Calculated properties

compound, symmetry, case, method, remark, result
AlBiF6, R-3, "Sn_Bi defect, 1 in 4", DFT-r2SCAN, -, net spin moment of the cell 1 μB; largest spin moment on one atom 0.307 μB
1T-HfS2, P-3m1, "Si substituting for S, 1 in 18", r2SCAN+D3(BJ)+SOC, "doubtful: the moment doesn't fit the electron count, so bands are partly filled on this k-mesh", "net spin moment of the cell 1.735 μB; largest spin moment on one atom 0.351 μB; largest orbital moment on one atom, in size 0.010 μB"
zinc-blende AlP, F-43m, "Ni_Al defect, 1 in 27", DFT-PBEsol, "doubtful: the moment doesn't fit the electron count, so bands are partly filled on this k-mesh", net spin moment of the cell 1.25 μB; largest spin moment on one atom 0.493 μB
Cu5Ti, F-43m, "Mn_Ti defect, 1 in 4", DFT-PBEsol, doubtful, net spin moment of the cell 3.788 μB